DFT results

clean (110) facet of W, reaction [C4H9S]* + MoCl5 → Cl* + [C4H9S]MoCl4 at a full inhibitor layer of butanethiol (bound by BuSH → C4H9S* + ½ H2; 6.1 per nm²), less one molecule per cell,, 1.48 nm² supercell / optB88-vdW//r2SCAN+rVV10 (remark: not checked against measurements; from a constrained structure, not a true saddle; the reference layer relaxed to a lower form; the top may be a constrained point on the way into the layer) / TS energy relative to separated reactants: -0.94 eV